Calculated properties

Formula & Space group & Method & Result \\
\hline
orthorhombic Mg₂AlGe₂P₅ & C222₁ & r2SCAN & computed band-gap energy 1.69 eV \\
monoclinic BCN & Pm & r²SCAN+rVV10 & bulk modulus K 152 GPa \\